Calculated properties

1. bare Cu(111), bis(2,4-dimethylpentadienyl)ruthenium adsorbed, 1.48 nm² cell: r2SCAN+rVV10 shortest distance from the molecule's H to the surface's Cu 2.11 angstrom, adsorbate net charge from Bader analysis 0.05 e